First-principles data

| Crystal | Space group | Case | Method | Remark | ΔEf [eV] |
|---|---|---|---|---|---|
| TaCu3 | #123 | neutral point defect V_Cu (8-fold site), 32-atom supercell, Cu-rich conditions | PET-OMAD-S (machine-learned potential) | - | 1.1 |
| ZrTi3Fe4 | #123 | neutral point defect H_i, relative to the pure elements, supercell of 32 atoms | PET-OMat-S (machine-learned potential) | - | -0.2 |
| BaSrSiO4 | #11 | neutral point defect V_Sr, relative to the pure elements, supercell of 28 atoms | N12 | doubtful: it includes the strain energy of another functional's geometry | 8.0 |
| Mg14InBi | #187 | neutral point defect V_Mg (next to 2 In and 10 Mg), relative to the pure elements, supercell of 48 atoms | DFT-r2SCAN | - | 0.6 |
| MgVI4 | - | neutral point defect v_I (next to 1 Mg and 2 V) in a sheet, relative to the pure elements, supercell of 36 atoms | DFT-r2SCAN | - | 3.4 |
| Cs2InCl5 | #107 | neutral point defect V_Cl (1-fold site), relative to the pure elements, supercell of 32 atoms | PET-OMat-S (machine-learned potential) | - | 2.8 |
| Sr2Zn7In | #115 | neutral point defect V_Zn (site 1 of 5), relative to the pure elements, supercell of 30 atoms | DFT-PBEsol | - | 1.0 |
| InAl3AsSb3 | #6 | neutral point defect V_In, relative to the pure elements, supercell of 32 atoms | DFT-PBEsol | doubtful | 2.0 |
| MgTi2C | #194 | neutral point defect V_Mg, relative to the pure elements, supercell of 32 atoms | DFT-r2SCAN | - | 1.8 |
| Nb2RuSi2 | #12 | neutral point defect V_Nb, relative to the pure elements, supercell of 30 atoms | DFT-r2SCAN | - | 3.1 |
| Ga6As5Sb | #25 | neutral point defect V_As (site 2 of 3), relative to the pure elements, supercell of 24 atoms | DFT-r2SCAN | - | 3.4 |
| Sn2GeSi3N8 | #160 | neutral point defect V_N (next to 1 Ge and 3 Si), relative to the pure elements, supercell of 28 atoms | GAM | doubtful: it includes the strain energy of another functional's geometry | 2.5 |
| HfZr3WC5 | #160 | neutral point defect Hf_Zr (site 2 of 3), relative to the pure elements, supercell of 30 atoms | DFT-PBEsol | - | -0.2 |
| Mg2La3Ga9 | C2/m | neutral La vacancy (next to 14 Ga and 2 Mg), 28-atom cell, from the pure elements | SevenNet-0 (machine-learned potential) | - | 2.3 |
| Hf3Pd4Bi2Sb2 | #42 | neutral point defect V_Pd, relative to the pure elements, supercell of 33 atoms | TM | doubtful: it includes the strain energy of another functional's geometry | 1.9 |
| Sc2ZrIr9 | P4/mmm | neutral Ir vacancy (site 1 of 4), 24-atom cell, from the pure elements | DFT-r2SCAN | - | 2.4 |